{"compound": "MgGaAlSe₂STe", "space_group": "P1, triclinic", "method": "SCAN+rVV10", "mixing energy relative to MgGaAlSe₃Te and MgGaAlS₃Te in the P1 structure [meV atom⁻¹]": 2.127}